At the r2SCAN+U level, Co4U2O9 (P3c1) shows a volume of 12 Å³ per atom.
According to DFT-r2SCAN, tetragonal InN3 (indium nitride) (I4/mcm) has a volume of 17 Å³ per atom.